* Ru3Mo2W [P-6m2]: r²SCAN density of states within about 0.2 eV of the Fermi level 0.830 states/eV per atom
* strontium peroxide [Immm], (010) surface, 10.9 Å thin film: r2SCAN+rVV10 electron affinity 2.1 eV
* In5Sr [P6/mmm]: BLYP (remark: doubtful: it includes the strain energy of another functional's geometry) formation energy -0.2 eV per atom
* KSnFI2 [P21/m], Te substituting for I (5-fold site), 1 in 12: ωB97X (remark: doubtful) calculated widest gap near the Fermi level 5.103 eV